Calculated properties

Al on the Ti sublattice at the (113) twin in C54 TiSi2, solute loading 1.4 atoms nm⁻², a the shortest axis, c the longest by r²SCAN + Landauer transport (remark: this method missed its lab check on pure metals' clean boundaries; may not be converged) → specific resistance added to the clean boundary's 0.24 fΩ m², specific resistance 1.92 fΩ m², mean electron reflection probability 53.5 %, Landauer conductance per area 0.2793 ×10¹⁵ S/m²
a free-standing (-101) film of 8 cation layers cut from monoclinic (P21/c) HfO2, with 1 NH3 taken up on each face per 35 Å² cell by r²SCAN+rVV10 (remark: not checked against measurements; sensitive to the arrangement of H) → mean cation Bader charge in cation layer 1 (counted from the face with the higher vacuum level) 2.61 e, mean cation Bader charge in cation layer 2 (counted from the face with the higher vacuum level) 2.65 e, mean cation Bader charge in cation layer 3 (counted from the face with the higher vacuum level) 2.65 e, mean cation Bader charge in cation layer 4 (counted from the face with the higher vacuum level) 2.65 e, mean cation Bader charge in cation layer 5 (counted from the face with the higher vacuum level) 2.65 e, mean cation Bader charge in cation layer 6 (counted from the face with the higher vacuum level) 2.65 e
diamond cubic Si in Fd-3m, Au on Si's site, net spin 1 μB at charge 0 and 0 μB at charge -1 by HISS (remark: the spin is unsure; this method missed its lab check) → transition level above valence band (0/-1) 0.77 eV, transition level below conduction band (0/-1) 0.65 eV; vs lab value: Si (Fd-3m): defect level above the valence band 0.62 eV (for Au, acceptor), defect level below the conduction band 0.5 eV (for Au, acceptor)
hydrolysis of the Si–N bond in the silicon nitride cluster model Si(OH)3-N(SiH3)2 by water in aqueous solution, microsolvated by 3 additional waters, in pure water, associative channel by LC-ωPBE-D3(BJ)/SMD//B3LYP-D4 (remark: this method missed its lab check) → Gibbs energy of the reactant complex relative to the separated reactants (25 °C) 9.8 kJ/mol, Gibbs energy of the first intermediate relative to the separated reactants (adduct, 25 °C) 98.0 kJ/mol, Gibbs energy of the second transition state relative to the separated reactants (H transfer, 25 °C) 97.5 kJ/mol, Gibbs energy of the second intermediate relative to the separated reactants (adduct, 25 °C) 49.7 kJ/mol, Gibbs energy of the third transition state relative to the separated reactants (Si-N breaks, 25 °C) 52.2 kJ/mol, Gibbs energy of the product complex relative to the separated reactants (25 °C) -7.6 kJ/mol
sinoite (disilicon dinitride oxide), nearest-neighbor Vac_O–Vac_O pair, charge 0, atom: N with 3 Si at 1.74 to 1.76 Å, 2.6 Å from the defect by r²SCAN ΔSCF (remark: such values missed their lab check) → core-level N 1s binding-energy shift (relative to the perfect crystal) -0.16 eV, initial-state part of the N 1s shift (relative to the perfect crystal) 0.18 eV, final-state (screening) part of the N 1s shift (relative to the perfect crystal) -0.34 eV
the third transition state in the aqueous cleavage of the Ge-O bond of GeF3-OSiH3 (a cluster model of SiGe's oxide) by HCl, 3 further explicit waters, etchant at 1 mol/L, its parts already together, associative path; at this point: H transfer by B3LYP-D4/C-PCM → Ge-O distance (bond to the leaving group) 1.920 Å, magnitude of the imaginary frequency 425 cm-1
decomposition SiClCH2CHCH2* → SiCH2CHCH2* + Cl* over MnP-structured RhSi (011), Si termination, axes b < a < c by harmonic transition-state theory on r²SCAN+rVV10//rev-vdW-DF2 (remark: the same calculation in rev-vdW-DF2 missed its lab check on barriers) → log10 of the forward rate constant in s⁻¹ (200 °C) 9.7, log10 of the forward rate constant in s⁻¹ (300 °C) 10.4, log10 of the forward rate constant in s⁻¹ (400 °C) 10.9, log10 of the backward rate constant in s⁻¹ (300 °C, per site at unit coverages) 9.0
otherwise H-terminated Ge(110), reaction AsH3(g) → AsH2* + H* (dissociative adsorption) at two bonded surface atoms (bare Ge and bare Ge), 1.36 nm² slab cell by RPBE//r²SCAN+rVV10 (remark: not checked against measurements) → adsorption energy before reaction (negative if bound) 0.02 eV, reaction energy (from the separated reactants to the product) -0.93 eV
beta-gallia in C2/m, nearest-neighbor H_i–H_i pair, ground-state configuration in each charge state by HSE06 (remark: not checked against measurements) → lowest principal value of the elastic dipole (positive if it expands the crystal) (charge 0) 5.5 eV, middle principal value of the elastic dipole (positive if it expands the crystal) (charge 0) 6.6 eV, highest principal value of the elastic dipole (positive if it expands the crystal) (charge 0) 9.8 eV
Co3Ag surface alloy on Co(0001), confined to the top layer by r²SCAN+rVV10 (remark: the added element's arrangement is assumed) → work function 4.97 eV
SiBrCH3* decomposition to CH3* and SiBr* over the Si-terminated (210) facet of TiSi (lattice parameters ordered b < c < a) by rev-vdW-DF2 (remark: not checked against measurements) → reaction energy (each species adsorbed separately) 0.64 eV
gaseous C3H6Cl6Si3 (SMILES Cl[Si]1(Cl)C[Si](Cl)(Cl)C[Si](Cl)(Cl)C1), from the crystal with space group P-1, 2 formula units per primitive cell by rev-vdW-DF2 → dipole moment 2.15 D, lowest harmonic wavenumber 49 cm-1, mean Si-Cl bond length 2.060 Å, mean Si-C bond length 1.868 Å
vapor-phase conversion of BBr3 and AlH(CH3)2 into BHBr2 and Al(CH3)2Br by exchange of ligands by PW6B95-D3(BJ)//ωB97X-D3(BJ) (remark: not checked against measurements) → reaction enthalpy at 298 K -109.2 kJ/mol
gas-phase ion-pair formation e⁻ + MoO2Cl(NEtMe) → MoOCl(NEtMe)⁺ + O⁻ + e⁻ by ωB97M-V//ωB97X-D3(BJ) (remark: not checked against measurements) → thermochemical threshold energy at 0 K 12.21 eV
the reaction Zr(Cp)* + H* → Zr* + CpH* on Si-terminated ZrSi2(021) (axes c < a < b) by r²SCAN+rVV10//rev-vdW-DF2 (remark: this method puts whole depositions too far uphill) → reaction energy (each species adsorbed separately) 1.95 eV
neutral Ne atom interacting with a neutral Rb atom in vacuum, lowest electronic state found, positive when Rb carries the partial positive charge by scalar-relativistic r²SCAN → dipole moment (1.8 Å apart) -0.61 D, dipole moment (2 Å apart) -0.95 D, dipole moment (2.2 Å apart) -1.17 D, dipole moment (2.4 Å apart) -1.28 D, dipole moment (2.6 Å apart) -1.28 D, dipole moment (2.8 Å apart) -1.22 D